DFT results

crystal  symmetry  case  theory  remark  average electron effective mass [mₑ]  experiment
CaSe (calcium selenide)  R-3m  -  r2SCAN+D3(BJ)  -  0.35  -
SrMoS4  I41/amd  -  HSE06  -  0.59  -
AgCd2AlSe4  I-42m  -  PBEsol  -  0.08  -
C14H22CuN4  P-1  at 0.5 GPa  rVV10  doubtful: the cell isn't fully relaxed  4.45  -
SbTlF6  R-3  -  HSE06  -  0.94  -
Al4SiC4  P63mc  -2% biaxial strain in the (0001) plane  r2SCAN  -  0.33  -
AsOFCl2  P21/c  at 4 GPa  r2SCAN+D3(BJ)  -  0.85  -
La2SiBr2  R-3m  -  HSE06+D3  -  0.38  -
CsAl5S8  C2/m  -  r2SCAN  -  0.60  -
Bi2CuAgO4  P-6m2  -  WC  -  0.41  -
Yb2CN2Cl2  C2/m  -  HLE17  -  1.38  -
Cu2HgSiS2TeSe  P1  -1.5% (001) biaxial strain  optPBE-vdW  -  0.09  -
PSeCl  P21/m  -  LDA  -  0.41  -
ZnGaF5  Immm  -  PBEsol  -  0.42  -
BaCF  C2/m  -  mBJ  -  1.15  -
BaSrZr2O6  I-42m  -  r2SCAN  -  0.70  -
InAl5As3P3  P3m1  -2.25% uniaxial strain parallel to [11-20]  HSE06  -  0.33  -
NiAs-type barium oxide  P63/mmc  -3% (10-10) biaxial strain  HLE16  -  0.69  unstrained BaO (phase not stated): electron mass = 0.86 m_e (500 to 700 K, polaron, Hall mobility)
NaHS (sodium hydrogen sulfide)  Cmme  -  LDA  -  0.38  -
KYbBr3  Pm-3m  -0.75% (111) biaxial strain  HSE06  -  0.37  -
ZrP2O6H2  P-3m1  -0.8% (0001) biaxial strain  HLE17  doubtful  1.61  -
spinel silicon nitride  -  +0.8% uniaxial strain parallel to [110]  PBEsol  -  0.38  Si3N4 (amorphous): electron mass = 0.5 m_e (film, approximate value)
BaTa2Se2S4  Cm  at 2 GPa  rSCAN  -  1.14  -
Sn3Si3N8  C2  +0.5% uniaxial strain parallel to [001]  HSE06  -  0.29  -
Ca3YNP2  Immm  on the lattice of Ca3LaNP2  PBEsol  -  0.27  -
Cd3STe2  Imm2  -3% (001) biaxial strain  WC  -  0.07  -
Ag4Ge2S4TeSe  Cm  +1% (001) biaxial strain  PBEsol  doubtful: the gap is so narrow that the bands may be inverted  0.07  -
alpha-cristobalite germania  -  -  PBEsol  -  0.45  -
LuTaO4  Cmc21  +1% uniaxial strain along [001]  PBEsol  -  1.68  -
Cu4Sb4Se3STe4  Pm  -3% biaxial strain in the (001) plane, other dimensions held  r2SCAN+D3(BJ)  -  0.18  -
C8H26Al2N4  P-1  +1% (001) biaxial strain  r2SCAN+D3(BJ)  -  1.16  -
C2H6S2  P212121  +4.5% [100]/[010] shear strain  r2SCAN+D3(BJ)  -  1.36  -